compound, space group, case, method, result
tetragonal Au3 Mg1, I4/mmm, on the lattice of TiAu3, HISS, density of states N(E) averaged over approximately EF ± 0.2 eV 0.230 states/eV per atom; average electron speed at the Fermi level 15.58 10⁵ m/s
tetragonal Mo1 Nb3 Ru4, P4/mmm, -, optB88-vdW, atomic volume 15.8 Å³ per atom
CdI2-type SiS2, P-3m1, +2.25% uniaxial strain along [11-20], optB88-vdW, lowest q = 0 optical phonon frequency ν_opt (minus sign if imaginary) 228.4 1/cm
monoclinic Cd1 Cu2 S1 Se3 Si1, Cm, +0.8% uniaxial strain along [100], hybrid DFT (HSE06), longest Cd bond length in the first coordination shell 2.681 Å; average lateral strain -0.281 %